Calculations on C₁₀H₁₇N₅O₅ in P2₁ with r²SCAN+rVV10 yield an electrons per atom (filled shells, N 2p) of 3.7 and a band centre from the valence band top (filled shells, N 2p) of -5.83 eV.